HSE06+D3 run on monoclinic GeMgO3 in #11, +2.4% biaxial strain in the (001) plane finished: largest O–ligand distance in the first coordination shell = 1.789 Å, strain perpendicular to the (001) plane = -2.327 %
r2SCAN run on CaGeO3 perovskite in #62 finished: largest O–ligand distance in the first coordination shell = 1.904 Å
r2SCAN+D3(BJ) run on β-SeO2 in Pmc21, +0.8% biaxial strain in the (001) plane finished: largest O–ligand distance in the first coordination shell = 1.812 Å
r2SCAN run on HfSnO4 in Cmmm, at 2.5 GPa finished: largest O–ligand distance in the first coordination shell = 2.072 Å, ΔV/V = -1.115 %
r2SCAN run on monoclinic InO4W in #14, -2.4% uniaxial strain along [100] finished: largest O–ligand distance in the first coordination shell = 2.167 Å, average lateral strain = 0.822 %
r2SCAN run on monoclinic NaO3 in #4, -1% uniaxial strain along [001] finished: largest O–ligand distance in the first coordination shell = 1.352 Å, average lateral strain = 0.452 %
HSE06 run on Ba2LaRuO6 in P-1, at 8 GPa (remark: not the ground state) finished: largest O–ligand distance in the first coordination shell = 1.926 Å, ΔV/V = -5.193 %
r2SCAN run on beta-Ga2O3 in C2/m, -2% biaxial strain in the (001) plane finished: largest O–ligand distance in the first coordination shell = 2.046 Å, strain perpendicular to the (001) plane = 1.373 %
r2SCAN run on monoclinic BiO2 in #15, +3% uniaxial strain along [001] finished: largest O–ligand distance in the first coordination shell = 2.340 Å, average lateral strain = -0.217 %
r2SCAN run on monoclinic Ag2CO3, +0.75% biaxial strain in the (010) plane finished: largest O–ligand distance in the first coordination shell = 1.297 Å, strain perpendicular to the (010) plane = -0.638 %
HSE06 run on thortveitite-type In2O7Si2, -2% uniaxial strain along [001] finished: largest O–ligand distance in the first coordination shell = 1.630 Å, average lateral strain = 0.696 %
HSE06 run on triclinic OS7Si4 in #1 finished: largest O–ligand distance in the first coordination shell = 1.648 Å